Calculated properties

At the PET-MAD-S 1.6 (machine-learned potential) level, GaBP₂ in Cm, No. 8 shows an average volume per atom of 15.5 A^3/atom.

According to EV93, Ag3As11 in Cm (-2% biaxial strain in the (001) plane) has a calculated bandgap energy of 0.54 eV.

At the DD-RSH-CAM level, Y3LuO6 in P3m1 (on the lattice of La3LuO6) shows a calculated lowest direct bandgap of 6.168 eV.

According to PBEsol, Mg₃Cd₂ZnS₆ in P3m1, No. 156 has a θD from elastic constants of 280.8 K.

According to vdW-DF3-opt2, BaAuGe₃ in I4mm, No. 107 has a formation energy per atom of -0.50 eV per atom.

According to PBEsol, MgCdZnO3 in P3m1 (-1% biaxial strain in the (0001) plane) has an average volume per atom of 13.1 A^3/atom.

At the evGW0@r2SCAN level, ScGe₂NbO₆ in Amm2, No. 38 shows a calculated bandgap energy of 4.79 eV.

At the HISS level, Ba₂HgCu in R3m, No. 160 shows an average volume per atom of 41.9 A^3/atom.